{"compound": "pristine Ru(0001)", "system": "surface Ru atom (bonded to 9 Ru, and to O of the adsorbate; level with the adsorbate-free surface's top heavy atom; one of 2 alike) beside intact adsorbed acetone, coverage 0.99 per nm²", "method": "r²SCAN+rVV10", "d_min(Ru–Ru) [Å]": 2.57, "longest Ru–Ru bond [Å]": 2.78, "substrate–adsorbate bond distance d(Ru–O) [Å]": 2.20}